| Crystal | Symmetry | Case | Method | Remark | Result |
|---|---|---|---|---|---|
| MnFe₄ (010) | Fmmm | t_film = 5.9 Å | DFT (PBEsol) | doubtful | DOS within ~0.2 eV of EF 1.228 states/eV per atom; electron spin polarization in an energy window around EF -9.00 %; maximum site-projected spin moment 2.564 Bohr magnetons |
| TaNbAgS₄ | - | 2D form | r²SCAN+SOC | - | DOS within ~0.4 eV of EF 0.391 states/eV per atom |
| Hf₃Fe₂Cu | P4/mmm | iron-site nickel, 1 out of 8 | DFT (r2SCAN) | doubtful | net spin magnetic moment per cell 1.925 Bohr magnetons; maximum site-projected spin moment 1.094 Bohr magnetons |
| strontium hydride iodide | - | iodine-site selenium in a sheet, 1 out of 8 | hybrid DFT (HSE06) | - | substitution energy 1.87 eV |
| zincblende Si₀.₅Ge₀.₅ | F-43m | silicon-site zinc, 1 out of 27 | DFT (r2SCAN) | - | lattice parameter along the a axis 5.549 angstrom; average distance from the dopant site to its 4 nearest neighbors 2.415 angstrom; atomic volume change ΔΩ/Ω0 0.188 % |
| TiSiSb | - | film with its surfaces parallel to the (100) planes, about 9 Å thick, orientation given in the ordered crystal's axes, with vanadium in place of the outermost titanium | DFT (PBEsol) | - | DOS within ~0.2 eV of EF 0.744 states/eV per atom; electron spin polarization in an energy window around EF 5.05 %; maximum site-projected spin moment 0.968 Bohr magnetons |
| K₅SrNa₂Ag₄As₄ | P1 | dopants on mutually distant sites | MACE-MPA-0+D3(BJ) (machine-learned potential) | - | binding energy Eb of the defect pair (negative for attraction) 0.074 eV |
| L21 TiRu₂Si | - | - | r²SCAN+SOC | - | E_form -0.97 eV atom⁻¹ |
| LaRuCo2 | R3m | - | AM05 | - | magnetization M 0.61 μ_B/atom |
| LaY₃Hf₂Zr₂O₁₄ | C2/m | - | hybrid DFT (HSE06) | doubtful: it includes the strain energy of another functional's geometry | ΔH_mix relative to LaY₃Hf₄O₁₄ (R-3m) and LaY₃Zr₄O₁₄ (R-3m) -0.070 meV/atom |
| SrMgCu₂ | P6₃/mmc | neutral vacancy on the strontium sublattice, pure-element reservoirs, 32-atom supercell | r²SCAN+SOC | - | formation energy E_f 2.58 eV |
| Ta3W2N5 | P-6m2 | neutral Ta vacancy (site 1 of 2), 40-atom cell | hybrid DFT (HSE06) | - | DOS within ~0.4 eV of EF 0.231 states/eV per atom |
| In5P4Sb | I-4m2 | - | MACE-MPA-0 (machine-learned potential) | - | E_form -0.19 eV atom⁻¹ |
| K₂CdSnS₄ (100) | C2 | t_film = 10.6 Å | r²SCAN+D3(BJ) | - | electron affinity χ 3.70 eV |
| Sc₄RhPd₂In | R-3m | - | HISS | - | DOS within ~0.4 eV of EF 0.399 states/eV per atom |
| Mg₂AgInSe₄ | I-42m | - | PET-OMat-S+D3(BJ) (machine-learned potential) | - | C44 18.82 GPa; Poisson's ratio (Voigt–Reuss–Hill average) 0.378 |